Calculated properties

Y₄Ag₄Se₃STe₄ [#8]
functional: LDA
remark: doubtful: it includes the strain energy of another functional's geometry
enthalpy of mixing ΔH_mix from the R3̄m end members YAgSeTe and YAgSTe: 3.455 meV atom⁻¹